With r2SCAN+rVV10, we obtain for the reaction Ru(EtCp)(dmpd) → C14H19Ru* + H* (by C-H scission; Ru(EtCp)(dmpd) = (2,4-dimethylpentadienyl)(ethylcyclopentadienyl)ruthenium) at a full inhibitor layer of ethanol (bound by EtOH → C2H5O* + ½ H2; 5.7 per nm²) on bare Ru(0001) (1.57 nm² cell) (remark: not checked against measurements; an unconfirmed saddle; the inhibitors move aside, over an unknown barrier) a transition-state energy (relative to the separated reactants) of 1.10 eV, an activation barrier (from the adsorbed state) of 1.71 eV and a shift of the transition-state energy by the inhibitor (inhibited less uninhibited surface, each at its best site) of 2.75 eV.
Calculations on MoCl5 adsorbed on hydroxylated monoclinic HfO2(-111), with 2.3 terminal OH and 2.3 bridging OH per nm² (1.31 nm² cell) with transition-state theory on rev-vdW-DF2//r2SCAN+rVV10 (remark: not checked against measurements; includes a rearrangement of the surface) yield a Arrhenius activation energy of molecular desorption (250 °C) of 2.63 eV, a log10 of the rate constant of molecular desorption in s⁻¹ (150 °C) of -13.9, a log10 of the rate constant of molecular desorption in s⁻¹ (250 °C) of -7.9, a log10 of the rate constant of molecular desorption in s⁻¹ (350 °C) of -3.8 and a log10 of the rate constant of molecular desorption in s⁻¹ (450 °C) of -0.9.
With r2SCAN+rVV10, we obtain for MoCl5 adsorbed on a full inhibitor layer of butanoic acid (bound by nPrCOOH → C4H7O2* + ½ H2; 5.6 per nm²) on bare (100) face of TiN (1.78 nm² cell) (remark: not checked against measurements; the adsorbed precursor is ionized, so this holds only at about one per cell) a molecular adsorption energy (negative if bound) of -1.82 eV.
With r2SCAN+rVV10, we obtain for the reaction [C6H6N]* + HfCl4 → Cl* + [C6H6N]HfCl3* at a full inhibitor layer of aniline (bound by aniline → C6H6N* + ½ H2; 2.7 per nm²) on bare W(110) (1.48 nm² cell) (remark: not checked against measurements) a reaction energy (from the separated reactants to the adsorbed products) of -1.32 eV.
Calculations on MoCl5 adsorbed on a full inhibitor layer of (dimethylamino)dimethyl(octyl)silane (bound by SiMe2(nOct)(NMe2) + H* → SiC10H23* + C2H7N; 2.8 per nm²) on amorphous SiO2 with 4.1 OH per nm² (1.45 nm² cell) with r2SCAN+rVV10 (remark: one patch of a glass that a learned potential made; the slab has a lower form) yield a shortest distance from the molecule's Cl to an inhibitor's H of 2.80 Å, a height of the precursor's Mo above the undisturbed layer's top heavy atom of -4.9 Å and a net Bader charge of the adsorbed molecule of -0.02 e.